Crystal & System & Functional & Remark & Number of s electrons gained within the atom's sphere on introducing the defect \\
\hline
amorphous Ga-Zn-O with Ga:Zn = 5:1 & Ga atom (with a share of the trapped electrons; neighbours O at 1.94, 1.96 and 1.98 Å; nearest metal Ga at 2.87 Å; 1.65 Å from the defect) at an O vacancy (charge 0; the missing O was bonded to 3 Ga; nearest metals Ga at 1.6 Å, Ga at 1.7 Å, Ga at 2.1 Å, Zn at 2.8 Å and Ga at 3.0 Å) & DFT-r2SCAN & a learned potential made the glass & 0.24 \\
amorphous Ga-Zn-O with Ga:Zn = 1:1 & Ga atom (with a share of the trapped electrons; neighbours O at 1.89, 1.89 and 1.90 Å; nearest metal Zn at 2.51 Å; 3.22 Å from the defect) at interstitial H (charge -1; as a hydroxyl; nearest metals Zn at 2.5 Å, Ga at 2.5 Å, Zn at 2.5 Å, Ga at 2.6 Å and Ga at 3.0 Å) & DFT-r2SCAN & a learned potential made the glass; metals trap two of the electrons; includes a lasting rearrangement of the glass & 0.06 \\
amorphous Ga2O3 & Ga atom (with a share of the trapped electrons; neighbours O at 1.88, 1.90 and 1.94 Å; nearest metal Ga at 2.37 Å; 1.02 Å from the defect) at an O vacancy with one H 3.0 Å away (charge -1; as H on metal; the missing O was bonded to 3 Ga; the metals nearest to the vacant site are Ga at 1.0 Å, Ga at 1.8 Å, Ga at 2.5 Å, Ga at 3.0 Å and Ga at 3.2 Å) & DFT-r2SCAN & a learned potential made the glass; metals trap two of the electrons; includes a lasting rearrangement of the glass & 0.14 \\
amorphous In-Zn-O with In:Zn = 1:1 & In atom (with a share of the trapped electrons; neighbours O at 2.10, 2.13 and 2.24 Å; nearest metal In at 3.11 Å; 2.22 Å from the defect) at interstitial H (charge -1; as a hydroxyl; nearest metals In at 2.2 Å, Zn at 2.3 Å, Zn at 2.3 Å, Zn at 2.5 Å and Zn at 2.8 Å) & DFT-r2SCAN & a learned potential made the glass; it may ionize in a larger cell; metals trap two of the electrons, and in HSE06 such forms are almost never as stable as charge +1 & 0.20 \\
amorphous In-Zn-O with In:Zn = 1:5 & In atom (with a share of the trapped electrons; neighbours O at 2.15, 2.25 and 2.48 Å; nearest metal Zn at 2.71 Å; 2.31 Å from the defect) at an O vacancy holding one H (charge -1; as H on metal; the missing O was bonded to 2 In and 2 Zn; nearest metals Zn at 1.8 Å, Zn at 2.0 Å, In at 2.3 Å, In at 2.7 Å and Zn at 3.4 Å) & DFT-r2SCAN & a learned potential made the glass; it may ionize in a larger cell; metals trap two of the electrons, and in HSE06 such forms are almost never as stable as charge +1 & 0.33 \\
amorphous In-Ga-O with In:Ga = 3:1 & Ga atom (with a share of the trapped electrons; neighbours O at 1.84, 1.90 and 1.99 Å; nearest metal In at 2.82 Å; 1.6 Å from the defect) at an O vacancy with one H 2.3 Å away (charge -1; as H on metal; the missing O was bonded to 4 In; the metals nearest to the vacant site are Ga at 1.6 Å, In at 2.2 Å, In at 2.3 Å, In at 2.6 Å and In at 3.7 Å) & DFT-r2SCAN & a learned potential made the glass; it may ionize in a larger cell; metals trap two of the electrons, and in HSE06 such forms are almost never as stable as charge +1 & 0.11 \\
amorphous Ga-Zn-O with Ga:Zn = 1:5 & Ga atom (with a share of the trapped electrons; neighbours O at 1.83, 1.85 and 1.99 Å; nearest metal Ga at 2.42 Å; 1.27 Å from the defect) at an O vacancy (charge 0; the missing O was bonded to 2 Ga and 1 Zn; nearest metals Ga at 1.3 Å, Ga at 1.5 Å, Zn at 2.6 Å, Zn at 3.1 Å and Zn at 3.1 Å) & DFT-r2SCAN & a learned potential made the glass & 0.10 \\
amorphous In-Ga-Zn oxide (In:Ga:Zn = 1:3:2) & In atom (with a share of the trapped electrons; neighbours O at 2.15, 2.26, 2.30, 2.37 and 2.62 Å; nearest metal In at 2.90 Å; 2.84 Å from the defect) at interstitial H (charge -1; as a hydroxyl; nearest metals Zn at 2.6 Å, Zn at 2.7 Å, Ga at 2.7 Å, In at 2.8 Å and Ga at 2.9 Å) & DFT-r2SCAN & a learned potential made the glass; metals trap two of the electrons, and in HSE06 such forms are almost never as stable as charge +1 & 0.09 \\
amorphous Ga-Zn-O with Ga:Zn = 1:2 & Ga atom (with a share of the trapped electrons; neighbours O at 1.86, 1.92 and 1.96 Å; nearest metal Ga at 2.48 Å; 1.73 Å from the defect) at an O vacancy (charge 0; the missing O was bonded to 3 Ga; nearest metals Ga at 1.4 Å, Ga at 1.7 Å, Ga at 2.4 Å, Zn at 3.4 Å and Zn at 3.7 Å) & DFT-r2SCAN & a learned potential made the glass; includes a lasting rearrangement of the glass & 0.09 \\